Computed values

ZnGaGeAs3 (111) surface (P2221)
functional: r2SCAN
remark: may be polar
surface energy: 0.82 J/m²

Heusler MgNi2In (331) surface (Fm-3m), treated as non-magnetic
functional: r2SCAN
surface energy: 1.40 J/m²

γ-Y2Si2O7 (P21/c), (010) surface
functional: r2SCAN
surface energy: 1.18 J/m²

ScTi7Ta8C16 (P-1), (013) surface
functional: r2SCAN
surface energy: 1.66 J/m²